{"formula": "MgNi2(BO3)2", "sg": "Pnn2", "xc": "HSE", "spin-alignment-induced bandgap narrowing in HSE06 [eV]": 0.47, "HSE06 electronic gap with all magnetic moments aligned parallel [eV]": 4.79}
{"formula": "layered lithium iron(III) oxide", "sg": "R3̄m", "xc": "HSE", "spin-alignment-induced bandgap narrowing in HSE06 [eV]": 0.18, "HSE06 electronic gap with all magnetic moments aligned parallel [eV]": 2.61}
{"formula": "Br5 Cs3 Mn1", "sg": "I4/mcm", "xc": "HSE", "spin-alignment-induced bandgap narrowing in HSE06 [eV]": 0.14, "HSE06 electronic gap with all magnetic moments aligned parallel [eV]": 4.94}
{"formula": "Al1 F7 Na2 Ni1", "sg": "Imma", "xc": "HSE", "spin-alignment-induced bandgap narrowing in HSE06 [eV]": 0.22, "HSE06 electronic gap with all magnetic moments aligned parallel [eV]": 6.33}
{"formula": "iron tetrafluoride", "sg": "Fdd2", "xc": "HSE", "spin-alignment-induced bandgap narrowing in HSE06 [eV]": -0.16, "HSE06 electronic gap with all magnetic moments aligned parallel [eV]": 3.52}
{"formula": "ilmenite-type manganese metastannate", "xc": "HSE", "spin-alignment-induced bandgap narrowing in HSE06 [eV]": 0.27, "HSE06 electronic gap with all magnetic moments aligned parallel [eV]": 2.18}
{"formula": "F6 Fe1 Li1 Rb2", "sg": "Fm3̄m", "xc": "HSE", "spin-alignment-induced bandgap narrowing in HSE06 [eV]": 0.00, "HSE06 electronic gap with all magnetic moments aligned parallel [eV]": 5.15}
{"formula": "Br2 Cr1 F1", "sg": "Immm", "xc": "HSE", "spin-alignment-induced bandgap narrowing in HSE06 [eV]": 0.37, "HSE06 electronic gap with all magnetic moments aligned parallel [eV]": 2.40}
{"formula": "nickel orthotellurate", "sg": "R3", "xc": "HSE", "spin-alignment-induced bandgap narrowing in HSE06 [eV]": 0.33, "HSE06 electronic gap with all magnetic moments aligned parallel [eV]": 3.04}
{"formula": "Ca1 Cr1 O4 Y1", "sg": "Pc", "xc": "HSE", "spin-alignment-induced bandgap narrowing in HSE06 [eV]": 0.58, "HSE06 electronic gap with all magnetic moments aligned parallel [eV]": 4.02}
{"formula": "Cs2FeF4", "sg": "I4/mmm", "xc": "HSE", "spin-alignment-induced bandgap narrowing in HSE06 [eV]": 0.28, "HSE06 electronic gap with all magnetic moments aligned parallel [eV]": 3.59}
{"formula": "O3 Sc1 V1", "sg": "Cc", "xc": "HSE", "spin-alignment-induced bandgap narrowing in HSE06 [eV]": 0.42, "HSE06 electronic gap with all magnetic moments aligned parallel [eV]": 2.42}